formula & system & functional & remark & result \\
\hline
Ru(0001) slab with an ordered (2×2) overlayer of O adatoms in threefold hcp positions (¼ monolayer) & C atom (bonded to 3 H and N; one of 2 alike) of intact adsorbed 1,3-dimethylimidazol-2-ylidene, adsorbed at an areal density of 0.99/nm² & RPBE ΔSCF on r²SCAN+rVV10 geometries & its lab check passed, but had no case like this; a bond of the surface opens & C 1s core-level binding energy (CLBE, Fermi-level reference, aligned to one measured peak) 286.18 eV \\
α-cristobalite SiO2(101) with 4.9 single silanols per nm² & C atom (in C5MoO5; bonded to O and Mo; C-O 1.15 Å, C-Mo 1.96 Å) of the adsorbed product of the step Mo(CO)6 → Mo(CO)5* + CO, coverage 0.61 per nm² & r²SCAN ΔSCF on r²SCAN+rVV10 geometries & its lab check passed, but had no case like this; the product may have lower forms & C 1s XPS peak position on a binding-energy scale zeroed at the adsorbate-free surface's vacuum level and calibrated with one measured line 291.80 eV \\
clean Rh(111) surface & C atom (in C10H10Co2O4; bonded to O and Co, and to 3 Rh of the surface) of reacted dicobalt hexacarbonyl tert-butylacetylene (split into C10H10Co2O4 (on Rh) and 2 × CO (on Rh)), adsorbed at an areal density of 1.01/nm² & PBEsol ΔSCF on r²SCAN+rVV10 geometries & its lab check passed, but had no case like this; other products may be lower & C 1s core-level binding energy (CLBE, Fermi-level reference, aligned to one measured peak) 285.67 eV \\
clean Ir(111) surface & C atom (bonded to H, 2 C and Hf; one of 5 alike) of intact adsorbed HfCp(NMe2)3, adsorbed at an areal density of 0.98/nm² & r²SCAN ΔSCF on r²SCAN+rVV10 geometries & its lab check passed, but had no case like this; the hole is probably overscreened in this small cell; a charge-transfer final state, so the main line may lie higher & C 1s core-level binding energy (CLBE, Fermi-level reference, aligned to one measured peak) 285.06 eV \\
clean (0001)-oriented α-Al2O3 surface & C atom (in C2H6N; bonded to 3 H and N; one of 2 alike) of reacted Ta(NMe2)5 (split into C8H24N4Ta (on Al and O) and C2H6N (on Al)), adsorbed at an areal density of 0.73/nm² & PBEsol ΔSCF on r²SCAN+rVV10 geometries & its lab check passed, but had no case like this; other products may be lower & C 1s XPS peak position on a binding-energy scale zeroed at the adsorbate-free surface's vacuum level and calibrated with one measured line 289.98 eV \\
OH/H-terminated Si(100)-(2×1) (one of each per dimer, all OH on the same side of the dimer row) & C atom (in C5H8O2; bonded to H and 2 C) of reacted acetylacetone (enol) (inserted into a surface Si-Si bond), adsorbed at an areal density of 0.85/nm² & HSE06 ΔSCF on r²SCAN+rVV10 geometries & other products may be lower & C 1s XPS peak position on a binding-energy scale zeroed at the adsorbate-free surface's vacuum level and calibrated with one measured line 288.66 eV \\
(10-10)-oriented β-Si3N4 with surface concentrations of 4.5 × 10¹⁴ NH2/cm² and 4.5 × 10¹⁴ NH/cm² & C atom (in C3H9Si; bonded to 3 H and Si; one of 3 alike) of the adsorbed product of the step N-H* + SiMe3(NMe2) → N-SiMe3* + HNMe2, adsorbed at an areal density of 0.76/nm² & r²SCAN ΔSCF on r²SCAN+rVV10 geometries & its lab check passed, but had no case like this; the product may have lower forms & C 1s XPS peak position on a binding-energy scale zeroed at the adsorbate-free surface's vacuum level and calibrated with one measured line 288.63 eV \\
a-HfO2 (6.7 OH/nm²) & C atom (bonded to H, 2 C and Zr; one of 5 alike) of intact adsorbed ZrCp(NMe2)3, adsorbed at an areal density of 0.84/nm² & HSE06 ΔSCF on r²SCAN+rVV10 geometries & its lab check passed, but had no case like this; one small patch, and a learned potential made the glass; a bond of the surface opens & C 1s XPS peak position on a binding-energy scale zeroed at the adsorbate-free surface's vacuum level and calibrated with one measured line 289.47 eV \\
bare a-InGaZnO4 & C atom (bonded to 2 H and C, and to Zn of the surface) of intact adsorbed GaEt3, adsorbed at an areal density of 0.86/nm² & r²SCAN ΔSCF on r²SCAN+rVV10 geometries & its lab check passed, but had no case like this; one small patch, and a learned potential made the glass; partly dissociated, with a bond stretched by over 18%; at best metastable, as a reacted form is lower & C 1s XPS peak position on a binding-energy scale zeroed at the adsorbate-free surface's vacuum level and calibrated with one measured line 289.98 eV \\
Mo(110) with one threefold-site O atom per two top-layer Mo atoms (2×1 periodicity) & C atom (bonded to 3 F and C) of intact adsorbed CF3COOH, adsorbed at an areal density of 0.89/nm² & PBEsol ΔSCF on r²SCAN+rVV10 geometries & its lab check passed, but had no case like this; at best metastable, as a reacted form is lower & C 1s core-level binding energy (CLBE, Fermi-level reference, aligned to one measured peak) 292.06 eV \\
clean RuAl(110) & C atom (in C10H9Ru; bonded to 2 C and Ru, and to Ru of the surface) of reacted RuCp2 (split into C10H9Ru (on Al and Ru) and H (on Ru)), adsorbed at an areal density of 1.00/nm² & PBEsol ΔSCF on r²SCAN+rVV10 geometries & its lab check passed, but had no case like this; other products may be lower & C 1s core-level binding energy (CLBE, Fermi-level reference, aligned to one measured peak) 284.63 eV \\
gaseous di-sec-butylamine (HNsBu2) & C atom (bonded to 2 H and 2 C; one of 2 alike), isolated molecule & r²SCAN ΔSCF on r²SCAN+rVV10 geometries & - & C 1s photoelectron peak position on a vacuum-referenced binding-energy scale calibrated with one experimental line 290.20 eV; C 1s XPS peak shift in binding energy, referenced to C with 4 bonded H neighbours in CH4 vapour -0.64 eV; initial-state term of ΔE_B(C 1s) relative to C attached to 4 H in CH4 gas 0.27 eV; C 1s BE shift due to final-state effects, referenced to C with 4 bonded H neighbors in CH4 vapor -0.91 eV \\